Compound	Space group	Functional	Result
Cs3Tm3PuS8	R-3m	r2SCAN+rVV10	average net Bader charge per Cs atom 0.81 e; average net Bader charge per Tm atom 1.98 e; average net Bader charge per Pu atom 1.97 e; average net Bader charge per S atom -1.29 e
orthorhombic HoSeF	Pnma, no. 62	r²SCAN	average net Bader charge per Ho atom 2.11 e; average net Bader charge per Se atom -1.29 e; average net Bader charge per F atom -0.82 e
C12H20Cl8N2Ni3O2	P-1	r2SCAN+rVV10	average net Bader charge per N atom -1.36 e; average net Bader charge per H atom 0.24 e; average net Bader charge per Ni atom 1.15 e; average net Bader charge per C atom 0.16 e; average net Bader charge per O atom -1.19 e; average net Bader charge per Cl atom -0.65 e
tetragonal Y4ScAg	P4/mmm, no. 123	r²SCAN	average net Bader charge per Y atom 0.69 e; average net Bader charge per Sc atom -0.65 e; average net Bader charge per Ag atom -1.74 e